DFT results

monoclinic HfO$_{2}$, Cu replacing Hf (Cu$_\text{Hf}$), charge 0, spin 1/2, about C1 symmetry, nucleus: Hf with 7 O at 2.06 to 2.16 Å, 2.06 Å from the atom with the most spin by PBEsol on HSE06 geometries (remark: hardly checked against measurements for such a metal; a lower, rearranged state exists; the isotropic part lacks core polarization) => ¹⁷⁷Hf Fermi contact hyperfine interaction -19.9 MHz, axial hyperfine constant b of hafnium-177 with A∥ = a + 2b 0.50 MHz
HfZrO$_{4}$ in Pc, No. 7, H–F complex (H$_\text{i}$–F$_\text{O}$), polar orthorhombic phase, Hf and Zr in alternate (001) planes, charge +1, spin 1/2, on the O site with 1 Hf and 2 Zr at a mean 2.11 Å, about C1 symmetry, nucleus: Hf with 7 O at 2.04 to 2.27 Å, 3.22 Å from the atom with the most spin by DD-PBE0 on HSE06 geometries (remark: hardly checked against measurements for such a metal; this charge is never the stable one; the isotropic part lacks core polarization) => ¹⁷⁷Hf Fermi contact hyperfine interaction -7.24 MHz, axial hyperfine constant b of hafnium-177 with A∥ = a + 2b 3.37 MHz
HfSiO$_{4}$ in I4$_{1}$/amd, No. 141, Ge replacing Hf (Ge$_\text{Hf}$), charge -1, spin 1/2, about C2v symmetry, nucleus: Hf with 8 O at 2.10 to 2.26 Å, 6.59 Å from the atom with the most spin, mean of 4 alike by PBEsol on HSE06 geometries (remark: this charge is never the stable one; the isotropic part lacks core polarization) => ¹⁷⁷Hf Fermi contact hyperfine interaction 4.35 MHz, axial hyperfine constant b of hafnium-177 with A∥ = a + 2b 0.27 MHz